Simulation summary

compound; symmetry; theory; result
Hf₂ZrCB₂; P3m1; r²SCAN; average DOS within approximately ±0.4 eV of the Fermi level 0.381 states/eV per atom
Mn₆AgZnC₂; P4/mmm; PBEsol; "average DOS within approximately ±0.4 eV of the Fermi level 0.746 states/eV per atom; spin polarization ratio near the Fermi energy -21.48 %; highest spin moment of any atom 2.766 μ_B"